DFT results

Task: estimate the DFT (r2SCAN) result for a (201) slab of Ag4 Ba1 Mg1 (space group Cmmm).
Answer: surface formation energy 0.67 J/m2